Simulation summary

Calculations on NiCu5Al2 (R-3m, #166) (-2% equibiaxial strain in (11-20)) with MACE-MPA-0 (machine-learned potential) yield a ΔE vs. the undeformed cell of 9.376 meV per atom and an average in-plane stress (tensile positive) of -6.437 GPa.